Simulation summary

Compound	Theory	Remark	Allen-Feldman thermal conductivity (100 K) [W/(m K)]	Allen-Feldman thermal conductivity (150 K) [W/(m K)]	Allen-Feldman thermal conductivity (200 K) [W/(m K)]	Allen-Feldman thermal conductivity (250 K) [W/(m K)]	Allen-Feldman thermal conductivity (400 K) [W/(m K)]	Allen-Feldman thermal conductivity (500 K) [W/(m K)]
Si:H glass (42 at.% H, ρ = 1.776 g/cm³)	r²SCAN+rVV10	a learned potential made the glass; this method failed its lab check; its conductivities tend to be low	0.271	0.340	0.384	0.414	0.459	0.473